Simulation summary

aqueous [Fe(C6H4O2)3]³⁻, octahedral, sextet, ligand bound by 6 phenolic O; ligand, in any protonation state: catecholate by B3LYP-D4/C-PCM with 12 explicit outer waters → mean bond length from Fe to the ligand's phenolic O 2.049 Å, number of hydrogen bonds donated to the outer waters 0.00, number of hydrogen bonds accepted from the outer waters 9